Crystal, System, Functional, Remark, Result
Sb-substituted Ge dangling-bond site (two Ge and one O back-bonds) near the GeO2/Ge(001) interface, 0.8 Å from interface 1 on the Ge side, DFT-HSE06, one site in one model; one charge is only metastable; this method missed its lab check, transition level above valence band of Ge (+1/0) -1.27 eV
a Ge vacancy near the interface of Al2O3 on Ge(001), "4.7 Å into the Ge from interface 1, the upper (001) face of Ge against Al2O3, at a site bonded to 4 Ge", DFT-HSE06, one site in one model; not converged with the cell's size; this method missed its lab check, transition level above valence band of Ge (-2/-3) 0.56 eV; transition level below conduction band of Ge (-2/-3) 0.11 eV; transition level above valence band of amorphous Al2O3 (-2/-3) 2.84 eV; transition level below conduction band of amorphous Al2O3 (-2/-3) 2.60 eV